MgScCu2, (10-10) film, about 11 Å thick (on the ordered crystal's own axes), with Au for the outermost Cu by HSE06 => WF 3.92 eV
ScInCrWO₈ (space group P3m1) by SevenNet-l3i5 (machine-learned potential) (remark: doubtful: the cell and its end members may not have kept one structure) => ΔE_mix vs. P3̄m1 ScInW₂O₈ and P3̄m1 ScInCr₂O₈ -8.323 meV per atom
In₄P₂AsSb (space group Cm), neutral Cu interstitial, relative to the pure elements, supercell of 32 atoms by SG4 (remark: doubtful: it includes the strain energy of another functional's geometry) => formation energy 1.19 eV
MgCd2SnO4 (space group Amm2), neutral Mg-on-Cd antisite, 32-atom cell by r2SCAN+D3(BJ) => mean radial shift ⟨Δr⟩ of the defect's first neighbours (negative if inward) -0.072 angstrom, maximum host-atom displacement 0.187 angstrom
Ca₂NiCuSn₄ (space group Amm2), (010) slab, 8.7 Å thick layer by r²SCAN => WF 3.74 eV
USb (space group Fm-3m), (001) surface, 12.2 Å film by PBEsol => mean nearest-neighbour distance 3.025 angstrom, vertical distance between the film's topmost and bottommost nuclei 9.748 angstrom, smallest interatomic separation 2.974 angstrom
BaPdN (space group P4₂/mmc) by PBEsol => density of states N(E) averaged over approximately E_F ± 0.4 eV 0.410 states/eV per atom
TiTa₆W₅ (space group Immm), (001) slab, 20.5 Å thick layer by HSE06 => theoretical energy band gap 0.00 eV
BaPbAl₄S₈ (space group P422) by HSE06 => theoretical energy band gap 4.05 eV
In3GaAl2P6 (space group Pm), neutral P vacancy (site 2 of 6), 24-atom cell by PBEsol (remark: doubtful) => total spin moment per cell 0.481 μ_B, largest local spin magnetic moment μ_spin 0.058 μ_B
wurtz-stannite Cu₂MnSiSe₄ by rVV10+U => largest local spin magnetic moment μ_spin 4.524 μ_B
Pb₂CdI₆ (space group P3̄1m), 2D sheet, 1L nanosheet by HSE06+D3 => E_vac − E_CBM 3.46 eV
NbAu₂ (space group P6/mmm), Ge-for-Nb substitution, substitution level 1/9 by r²SCAN => a-axis length 4.676 angstrom, lattice constant c 2.743 angstrom, average distance from the dopant site to its 14 nearest neighbors 2.996 angstrom, relative change in mean atomic volume 0.598 %
Al₅P₂AsSb₂ (space group Imm2), neutral As on the Sb site, 70-atom supercell by MS-PBEl => theoretical max. energy gap near E_F 1.074 eV, theoretical energy gap between occupied and unoccupied states 1.074 eV
In₉SnBi₂ (space group P4/mmm), neutral In on the Bi site, relative to the pure elements, supercell of 24 atoms by PET-OMAD-S (machine-learned potential) => formation energy 0.08 eV
YCo₂Ga₂ (space group P4/nmm) by PBEsol => a-axis length 4.026 angstrom, lattice constant c 9.565 angstrom, density 7.415 g/cm^3, mean nearest-neighbour distance 2.487 angstrom, smallest interatomic separation 2.337 angstrom
MgCd2STe2 (space group Cm), Sb substituting for Cd (site 3 of 4), 1 in 12 by DD-RSH-CAM => theoretical max. energy gap near E_F 1.051 eV, theoretical energy gap between occupied and unoccupied states 1.051 eV, total spin moment per cell 1 μ_B, largest local spin magnetic moment μ_spin 0.471 μ_B
Sc₇AlN₈ (space group P2/m), neutral Sc vacancy (site 1 of 5), 32-atom supercell by HSE06 => theoretical max. energy gap near E_F 0.959 eV, theoretical energy gap between occupied and unoccupied states 0.000 eV
In₂PBi (space group I4̄2d) by LDA => E_form -0.08 eV atom⁻¹
Ag₃Zn₃Ga₂ (space group C2/m), (010) slab, 6.8 Å thick layer by LDA => WF 4.05 eV
Pd₄Cd₂Ag₃ (space group Immm) by PBEsol => E_form -0.18 eV atom⁻¹
Hf₂FePtSb₂ (space group I4̄2d) by vdW-DF-cx (remark: doubtful: it includes the strain energy of another functional's geometry) => E_form -0.68 eV atom⁻¹
KTaO3 (space group R-3), (11-20) surface, 5.4 Å film by r²SCAN => E_vac − E_CBM 1.42 eV
TiNbGe (space group I4/mmm), (100) surface, 11.2 Å film by PBEsol => density of states N(E) averaged over approximately E_F ± 0.2 eV 0.938 states/eV per atom